Simulation summary

orthorhombic Si4Y3 (Cmcm) by DFT (r2SCAN) => mean Bader basin volume (Y) 16.0 Å³, mean Bader basin volume (Si) 24.0 Å³
hexagonal CHfInTi (P-6m2) by DFT (r2SCAN) => mean Bader basin volume (Hf) 14.0 Å³, mean Bader basin volume (Ti) 10.4 Å³, mean Bader basin volume (In) 26.8 Å³, mean Bader basin volume (C) 14.0 Å³
hexagonal Cs2CuH3 (P63/mmc) by r²SCAN+rVV10 => mean Bader basin volume (Cs) 39.1 Å³, mean Bader basin volume (Cu) 24.3 Å³, mean Bader basin volume (H) 13.1 Å³
CsTlAgTe2 (C2/m) by r²SCAN+rVV10 => mean Bader basin volume (Cs) 40.8 Å³, mean Bader basin volume (Tl) 31.2 Å³, mean Bader basin volume (Ag) 24.8 Å³, mean Bader basin volume (Te) 45.1 Å³
monoclinic ClHSTl2 (P21/m) by r²SCAN+rVV10 => mean Bader basin volume (Tl) 29.4 Å³, mean Bader basin volume (H) 6.0 Å³, mean Bader basin volume (S) 27.9 Å³, mean Bader basin volume (Cl) 30.9 Å³
PrAuGe (P63mc) by DFT (r2SCAN) => mean Bader basin volume (Pr) 20.7 Å³, mean Bader basin volume (Au) 26.4 Å³, mean Bader basin volume (Ge) 22.5 Å³
monoclinic Ag2NpO4 (C2/m) by r²SCAN+U => mean Bader basin volume (Ag) 18.5 Å³, mean Bader basin volume (Np) 14.7 Å³, mean Bader basin volume (O) 13.1 Å³
tetragonal Ba3O7Tc2 (I4/mmm) by DFT (r2SCAN) => mean Bader basin volume (Ba) 22.1 Å³, mean Bader basin volume (Tc) 10.3 Å³, mean Bader basin volume (O) 12.5 Å³
triclinic B2FeO4 (P-1) by r²SCAN+U => mean Bader basin volume (Fe) 9.4 Å³, mean Bader basin volume (B) 1.2 Å³, mean Bader basin volume (O) 11.2 Å³
CaMg14CrO16 (Pmmm) by r²SCAN+U => mean Bader basin volume (Ca) 9.7 Å³, mean Bader basin volume (Mg) 4.6 Å³, mean Bader basin volume (Cr) 9.2 Å³, mean Bader basin volume (O) 14.3 Å³
Nb5CuSn3 (P63/mcm) by DFT (r2SCAN) => mean Bader basin volume (Nb) 16.4 Å³, mean Bader basin volume (Cu) 15.1 Å³, mean Bader basin volume (Sn) 22.7 Å³
trigonal CeCl2GeY (P3m1) by r²SCAN+rVV10 => mean Bader basin volume (Ce) 21.9 Å³, mean Bader basin volume (Y) 16.4 Å³, mean Bader basin volume (Ge) 34.4 Å³, mean Bader basin volume (Cl) 32.3 Å³